Simulation summary

crystal; system; theory; remark; result
a-InGaZnO (In:Ga:Zn = 1:3:2); "In atom (bonded to 4 O; to 5 O without the defect; 2.50 Å from the defect) at an O vacancy (charge 0; the missing O was bonded to 1 In, 1 Ga and 2 Zn; nearest metals Ga at 1.4 Å, Zn at 1.4 Å, In at 2.5 Å, Zn at 2.7 Å and Zn at 3.4 Å)"; HSE06 on r2SCAN geometries; "such values missed their lab check, which had only other elements; a learned potential made the glass"; quadrupole coupling C_Q of ¹¹⁵In -234 MHz
a-InGaZnO (In:Ga:Zn = 1:1:2); In atom (bonded to 6 O at 2.05 to 2.33 Å), defect-free, melt-quenched sample 4; r2SCAN with semicore states; "such values missed their lab check, which had only other elements; a learned potential made the glass"; quadrupole coupling C_Q of ¹¹⁵In -297 MHz
amorphous In-Ga-Zn oxide (In:Ga:Zn = 2:1:1); In atom (bonded to 6 O at 2.09 to 2.53 Å), defect-free, quenched sample 6; HSE06 on r2SCAN geometries; "such values missed their lab check, which had only other elements; a learned potential made the glass; the sign means little, as η is near 1"; quadrupole coupling C_Q of ¹¹⁵In -233 MHz
a-InZnO (In:Zn = 1:1); "In atom (bonded to 5 O; 3.76 Å from the defect) at an O vacancy holding two H (charge +2; as one H on metal and a hydroxyl; the missing O was bonded to 4 In; nearest metals In at 2.0 Å, In at 2.1 Å, In at 2.4 Å, In at 2.6 Å and In at 3.5 Å)"; LAK on r2SCAN geometries; "such values missed their lab check, which had only other elements; a learned potential made the glass"; quadrupole coupling C_Q of ¹¹⁵In 179 MHz
a-InGaZnO (In:Ga:Zn = 1:1:4); "In atom (bonded to 6 O; 3.54 Å from the defect) at interstitial H (charge -1; as H on metal; nearest metals Zn at 1.6 Å, Zn at 1.7 Å, Zn at 2.9 Å, Ga at 3.2 Å and In at 3.5 Å)"; DFT (r2SCAN); "such values missed their lab check, which had only other elements; a learned potential made the glass; usually not the lowest form at this charge; includes a lasting rearrangement of the glass"; "quadrupole coupling C_Q of ¹¹⁵In -118 MHz; field-gradient asymmetry η 0.43"
a-InGaZnO (In:Ga:Zn = 4:2:3); "In atom (neighbours O at 2.01, 2.08, 2.23 and 2.31 Å; H at 1.84 Å; nearest metal Ga at 3.10 Å; 1.84 Å from the defect) at an O vacancy holding two H (charge +2; as one H on metal and a hydroxyl; the missing O was bonded to 3 In; nearest metals In at 2.0 Å, In at 2.2 Å, In at 2.2 Å, Ga at 3.0 Å and Zn at 3.1 Å)"; LAK on r2SCAN geometries; "such values missed their lab check, which had only other elements; a learned potential made the glass"; "quadrupole coupling C_Q of ¹¹⁵In 301 MHz; field-gradient asymmetry η 0.88"
a-InGaZnO (In:Ga:Zn = 2:2:1); "In atom (with a share of the trapped electrons; neighbours O at 2.11, 2.21, 2.27 and 2.27 Å; nearest metal Ga at 2.58 Å; 4.55 Å from the defect) at interstitial H (charge -1; as a hydroxyl; nearest metals Zn at 2.4 Å, Ga at 2.5 Å, In at 2.5 Å, In at 3.0 Å and Ga at 3.2 Å)"; HSE06 on r2SCAN geometries; "such values missed their lab check, which had only other elements; a learned potential made the glass; it may ionize in a larger cell; metals trap two of the electrons, and in HSE06 such forms are almost never as stable as charge +1"; "quadrupole coupling C_Q of ¹¹⁵In -360 MHz; field-gradient asymmetry η 0.47"
a-InGaZnO (In:Ga:Zn = 5:1:6); In atom (bonded to 6 O at 2.07 to 2.30 Å), defect-free, melt-quenched sample 1; DFT (r2SCAN); "such values missed their lab check, which had only other elements; a learned potential made the glass"; "quadrupole coupling C_Q of ¹¹⁵In 198 MHz; field-gradient asymmetry η 0.41"
a-InGaZnO (In:Ga:Zn = 4:1:1); In atom (bonded to 5 O at 2.07 to 2.23 Å), defect-free, melt-quenched sample 4; DFT (r2SCAN); "such values missed their lab check, which had only other elements; a learned potential made the glass"; "quadrupole coupling C_Q of ¹¹⁵In 344 MHz; field-gradient asymmetry η 0.66"
a-InZnO (In:Zn = 2:1); In atom (bonded to 6 O at 2.10 to 2.62 Å), defect-free, melt-quenched sample 1; DFT (r2SCAN); "such values missed their lab check, which had only other elements; a learned potential made the glass; the sign means little, as η is near 1"; "quadrupole coupling C_Q of ¹¹⁵In 201 MHz; field-gradient asymmetry η 0.91"
glassy InGaZnO4; "In atom (bonded to 6 O; 3.35 Å from the defect) at an O vacancy holding one H (charge -1; as H on metal; the missing O was bonded to 2 In, 1 Ga and 1 Zn; nearest metals Zn at 1.6 Å, Ga at 2.2 Å, In at 2.4 Å, Ga at 3.1 Å and In at 3.3 Å)"; LAK on r2SCAN geometries; "such values missed their lab check, which had only other elements; a learned potential made the glass; metals trap two of the electrons, and in HSE06 such forms are almost never as stable as charge +1"; quadrupole coupling C_Q of ¹¹⁵In -230 MHz
a-InGaZnO (In:Ga:Zn = 3:1:2); In atom (bonded to 5 O at 2.03 to 2.49 Å), defect-free, melt-quenched sample 3; HSE06 on r2SCAN geometries; "such values missed their lab check, which had only other elements; a learned potential made the glass"; quadrupole coupling C_Q of ¹¹⁵In 220 MHz